DFT results

At the r2SCAN+rVV10 level, a single molybdenum adatom on W(110) whose surface layer is a quarter Pb (remark: the added element's arrangement is assumed) shows an adatom–W bond length (shortest) at the lowest-barrier diffusion transition state of 2.25 Å, an elevation above the unadsorbed surface's outermost atom at the activated state of the easiest hop of 1.24 Å, a Bader charge at the saddle point for the most favorable hop of 0.20 e and an adatom spin moment magnitude (Hirshfeld) at the lowest-barrier hopping saddle point of 1.97 Bohr magnetons.